Simulation summary

We ran r2SCAN+rVV10 with HSE06 band edges on a Cl dopant on a Sb site (Cl_Sb) in ordered Ga0.5Al0.5Sb (space group P-4m2) (ordered alloy) (remark: a charge may not be stable; a further charge may be stable) and found that its q_min (lowest stable charge state) is -1 e.